* initially bare amorphous Al2O3, after adsorbing 14.4 HCl per nm², removal of one surface atom as H2O(g), 1.11 nm² cell: r2SCAN+rVV10 (remark: not checked against measurements; a rebuilt layer, which a real surface needn't reach; an upper bound; one patch of a glass that a learned potential made) removal energy (at the easiest site found, with any ligands taken from the surface) 1.16 eV
* initially bare Si0.5Ge0.5(100), with buckled dimers (p(2×2)), after adsorbing 16.3 F per nm², removal of one surface atom as SiF3(g), 1.23 nm² surface cell: r2SCAN+rVV10 (remark: not checked against measurements; a rebuilt layer, which a real surface needn't reach; an upper bound; one random arrangement of the alloy) removal energy (at the easiest site found, with any ligands taken from the surface) 2.94 eV
* Cu(110) + 5.6 S/nm² (adsorbed on the bare surface), removal of one surface atom as Cu(g), 0.72 nm² surface cell: RPBE//r2SCAN+rVV10 (remark: not checked against measurements; an upper bound) removal energy (at the easiest site found, with any ligands taken from the surface) 3.02 eV
* Ru(0001) + 15.9 N/nm² (adsorbed on the bare surface), removal of one surface atom as Ru(g), 0.76 nm² surface cell: RPBE//r2SCAN+rVV10 (remark: not checked against measurements; a rebuilt layer, which a real surface needn't reach; an upper bound) removal energy (at the easiest site found, with any ligands taken from the surface) 6.81 eV
* HF-covered Si(110):H (one H atop each top-layer Si atom, 4.8 adsorbed HF per nm²), removal of one surface atom as SiF4(g), 1.25 nm² surface cell: rev-vdW-DF2//r2SCAN+rVV10 (remark: not checked against measurements; a rebuilt layer, which a real surface needn't reach; an upper bound) removal energy (at the easiest site found, with any ligands taken from the surface) 2.24 eV
* AlN(10-10), starting from the clean surface, with 4.3 N per nm² each exchanged for 3 F, removal of one surface atom as AlF3(g), 0.93 nm² surface cell: HSE06//r2SCAN+rVV10 (remark: not checked against measurements; a rebuilt layer, which a real surface needn't reach; an upper bound) removal energy (at the easiest site found, with any ligands taken from the surface) 3.35 eV
* fluorinated (010) face of β-phase Ga2O3 in a rearranged configuration with both terminal and bridging F atoms, after adsorbing 0.7 molecules of HF per square nanometer, removal of one surface atom as GaF3(g), 1.37 nm² surface cell: rev-vdW-DF2//r2SCAN+rVV10 (remark: not checked against measurements; a rebuilt layer, which a real surface needn't reach; an upper bound) removal energy (at the easiest site found, with any ligands taken from the surface) 3.39 eV
* rearranged NH2/NH-terminated amorphous Si3N4 after adsorption of 1.7 HF/nm², removal of one surface atom as NH3(g), 1.16 nm² surface cell: rev-vdW-DF2//r2SCAN+rVV10 (remark: not checked against measurements; a rebuilt layer, which a real surface needn't reach; an upper bound; one patch of a glass that a learned potential made) removal energy (at the easiest site found, with any ligands taken from the surface) 1.74 eV
* Al(111) + 4.8 O/nm² (adsorbed on the bare surface), removal of one surface atom as AlO(g), 0.83 nm² surface cell: RPBE//r2SCAN+rVV10 (remark: not checked against measurements; an upper bound) removal energy (at the easiest site found, with any ligands taken from the surface) 5.31 eV
* O adsorbed on clean diamond C(100)-2×1 with unbuckled dimers, 15.8 atoms/nm², removal of one surface atom as CO(g), 1.01 nm² surface cell: rev-vdW-DF2//r2SCAN+rVV10 (remark: not checked against measurements; a rebuilt layer, which a real surface needn't reach; an upper bound; r2SCAN+rVV10's magnetism here may be an artefact) removal energy (at the easiest site found, with any ligands taken from the surface) 2.74 eV
* surface obtained by adsorbing 12.0 HF per nm² on bare a-InGaZnO4, removal of one surface atom as ZnF2(g), 1.16 nm² surface cell: r2SCAN+rVV10 (remark: not checked against measurements; a rebuilt layer, which a real surface needn't reach; an upper bound; one patch of a glass that a learned potential made) removal energy (at the easiest site found, with any ligands taken from the surface) 3.66 eV
* Mo(110) + 10.7 F/nm² (adsorbed on the bare surface), removal of one surface atom as Mo(g), 0.84 nm² surface cell: r2SCAN+rVV10 (remark: not checked against measurements; an upper bound) removal energy (at the easiest site found, with any ligands taken from the surface) 6.13 eV
* TiN(100), starting from the clean surface, with 5.6 N per nm² each exchanged for 3 Cl, removal of one surface atom as TiCl4(g), 0.71 nm² surface cell: rev-vdW-DF2//r2SCAN+rVV10 (remark: not checked against measurements; a rebuilt layer, which a real surface needn't reach; an upper bound) removal energy (at the easiest site found, with any ligands taken from the surface) 2.16 eV
* initially clean wurtzite ZnO(10-10) surface after adsorption of 1.5 H atoms per nm², removal of one surface atom as H2O(g), 1.34 nm² surface cell: HSE06//r2SCAN+rVV10 (remark: not checked against measurements; an upper bound) removal energy (at the easiest site found, with any ligands taken from the surface) 1.01 eV
* bare buckled-dimer Ge(100), p(2×2) cell, following HF adsorption to 3.1 × 10¹⁴ molecules cm⁻², removal of one surface atom as GeF(g), 1.28 nm² surface cell: rev-vdW-DF2//r2SCAN+rVV10 (remark: not checked against measurements; an upper bound) removal energy (at the easiest site found, with any ligands taken from the surface) 4.19 eV
* Pt(111) + 15.0 Cl/nm² (adsorbed on the bare surface), removal of one surface atom as PtCl4(g), 0.80 nm² surface cell: RPBE//r2SCAN+rVV10 (remark: not checked against measurements; a rebuilt layer, which a real surface needn't reach; an upper bound) removal energy (at the easiest site found, with any ligands taken from the surface) 0.26 eV